Computed values

According to r2SCAN+rVV10, a shorted capacitor of wurtzite AlN (0001) between Ru(0001) electrodes (12 cation planes thick, hcp Ru strained to fit the film, abrupt single-domain model, at the interface that the polarization points toward) (remark: not checked against measurements) has an areal density of contacts between aluminum in the film and ruthenium in the electrode of 24.0 per nm², a shortest contact distance between film Al and electrode Ru atoms of 2.64 Å and an average Al–Ru contact length (Al in the film, Ru in the electrode) of 2.85 Å.